With OFR2, we obtain for Au substituting for Pt (site 3 of 4) in Mg2RuPt9 [P4/mmm] (1 in 18) (remark: doubtful: it includes the strain energy of another functional's geometry) an energy of substitution of 0.36 eV. Calculations on a Sc dopant on a Ti site (Sc_Ti) in GaTiF₅ [C2/c, monoclinic] (1 in 4) with WC (remark: doubtful: it includes the strain energy of another functional's geometry) yield an energy of substitution of -1.19 eV. Calculations on a Na dopant on a Mg site (Na_Mg) (6-fold site) in majindeite (Mo₃Mg₂O₈) (1 in 4) with r²SCAN (remark: doubtful: this method may have relaxed the cell to another structure than the given one) yield an energy of substitution of 2.47 eV. Calculations on Ag substituting for Cu (next to 8 Cu) in Pd3Cu4 [R-3] (1 in 16) with GAM yield an energy of substitution of 0.08 eV. Calculations on a Sb dopant on a Mg site (Sb_Mg) in Hg₂Cd₂MgS₅ [I4̄m2, tetragonal] (1 in 5) with GGA-PBEsol yield an energy of substitution of 3.92 eV. Calculations on a Si dopant on an Al site (Si_Al) in Al₃NiIr₂Ti₃ [P6̄2m, hexagonal] (1 in 9) with HSE yield an energy of substitution of -0.13 eV. Calculations on a Fe dopant on an Ir site (Fe_Ir) in NiIrScMg [F4̄3m, cubic] (1 in 8) with r²SCAN+rVV10 yield an energy of substitution of 2.78 eV. With HSE, we obtain for a Cs dopant on a K site (Cs_K) in K₂B₂ZrO₆ [R3̄m, rhombohedral] (1 in 8) (remark: doubtful: it includes the strain energy of another functional's geometry) an energy of substitution of 0.57 eV. Calculations on an As dopant on a Se site (As_Se) (site 1 of 2) in BPSe₄ [P222, orthorhombic] (1 in 32) with rVV10 (remark: doubtful: the cell isn't fully relaxed) yield an energy of substitution of 0.85 eV. Calculations on a Cd dopant on a Ga site (Cd_Ga) in Ga₂Ru₂Sc [P4/mbm, tetragonal] (1 in 12) with GGA-PBEsol yield an energy of substitution of 1.54 eV. Calculations on a Hf dopant on a Ta site (Hf_Ta) in Mn₃Ta₂Ge [R3̄m, rhombohedral] (1 in 8) with optB86b-vdW (remark: doubtful: it includes the strain energy of another functional's geometry) yield an energy of substitution of -0.06 eV. With LDA, we obtain for a Cd dopant on a Pd site (Cd_Pd) in Pd₂B [Pnnm, orthorhombic] (1 in 16) (remark: doubtful: it includes the strain energy of another functional's geometry) an energy of substitution of 1.32 eV. Calculations on Al substituting for Cu (site 2 of 2) in BaCu3O4 [Cmmm] (1 in 12) with r²SCAN (remark: doubtful: it includes the strain energy of another functional's geometry) yield an energy of substitution of -5.57 eV. Calculations on a Zn dopant on an Al site (Zn_Al) in AlGa₄Co [I4/mcm, tetragonal] (1 in 4) with r²SCAN+SOC (remark: doubtful: it includes the strain energy of another functional's geometry) yield an energy of substitution of 0.51 eV. With optB88-vdW, we obtain for an In dopant on a Cd site (In_Cd) (site 3 of 3) in Zn₃Cd₃SSe₅ [P3m1, trigonal] (1 in 9) (remark: doubtful: it includes the strain energy of another functional's geometry) an energy of substitution of 0.86 eV. With HSE, we obtain for Sn substituting for Al in MnAl2Si [P63/mmc] (1 in 16) an energy of substitution of 1.17 eV.